Computed values

Zn on Al's site in wurtzite AlN in P63mc (charge -1, no free-carrier scattering, 1e20 defects/cm³) was studied in PBEsol (partly with r2SCAN force constants) + T-matrix and Boltzmann transport (remark: the same calculation in r2SCAN missed its lab check on dopants that give free carriers; the defect's scattering is probably a little low), where its in-plane (⊥ c) lattice thermal conductivity at 300 K equals 152 W m-1 K-1 and its κ_L ∥ c at 300 K equals 149 W m-1 K-1. Within PBEsol (partly with r2SCAN force constants) + T-matrix and Boltzmann transport, a Ti dopant on an In site in bixbyite In2O3 (1 × 10²⁰ cm⁻³ defects in the +1 charge state on C2 indium sites, excluding phonon scattering by free carriers) (remark: the same calculation in r2SCAN missed its lab check on dopants that give free carriers; the defect's scattering is probably a little low) is found to have a lattice thermal conductivity at 300 K with defect scattering from force-constant changes only of 12.2 W m-1 K-1. Within HSE06 (partly with r2SCAN force constants) + T-matrix and Boltzmann transport, a vacancy on the Ge sublattice of zinc-blende GeSi in F-43m (ordered structure, +2 charge state, defect concentration 1×10²⁰ cm⁻³, electron-phonon scattering neglected) (remark: the same calculation in r2SCAN missed its lab check on dopants that give free carriers; from a small supercell, whose images affect the defect strongly; the real, disordered material conducts heat much less well; a lower structure may have been missed; this charge state may not be the stable one; rough, as an atom is too loosely held to be harmonic) is found to have a κ_lat at 300 K with boundary scattering (L = 20 nm) of 6.45 W m-1 K-1, a κ_lat at 300 K with boundary scattering (L = 100 nm) of 10.4 W m-1 K-1 and a κ_lat at 300 K with boundary scattering (L = 1000 nm) of 13.5 W m-1 K-1. Within PBEsol (partly with r2SCAN force constants) + T-matrix and Boltzmann transport, a P dopant on a Si site in β-Si3N4 (orientationally averaged, -1 charge state, P displaced on relaxation into an interstitial–vacancy-like pair, without phonon–carrier scattering) (remark: the same calculation in r2SCAN missed its lab check on dopants that give free carriers; the defect's scattering is probably a little low; this method makes the pure crystal's conductivity far too high) is found to have a phononic thermal conductivity at 300 K with 1 × 10¹⁷ defects per cubic centimeter of 163 W m-1 K-1, a phonon heat conductivity for 1 × 10¹⁸ defects per cubic centimetre at 300 K of 161 W m-1 K-1, a κ_lat(300 K) at a defect concentration of 1×10¹⁹ cm⁻³ of 146 W m-1 K-1, a phonon thermal conductivity at 300 K and a defect density of 1 × 10²⁰ cm⁻³ of 92.3 W m-1 K-1 and a phononic thermal conductivity at 300 K with 1 × 10²¹ defects per cubic centimetre of 37.0 W m-1 K-1.